We ran r2SCAN on monoclinic Na5HClF3 in Cm and found that its formation energy per atom is -2.22 eV atom⁻¹. We ran r2SCAN on monoclinic GdP5 (001) in P21/m (15.5 Å thick) and found that its ionization potential is 4.87 eV. When tetragonal BiAu2Mg (110) in P4/mmm (12.1 Å thick) is calculated with HSE12s, the workfunction is 4.20 eV. We ran PBEsol on cubic AlPt3 in Pm-3m and found that its Hill-averaged Poisson ratio is 0.315, its vL (polycrystal) is 4.765 km/s, its transverse elastic wave velocity in the polycrystal is 2.474 km/s and its θD from elastic constants is 337.9 K.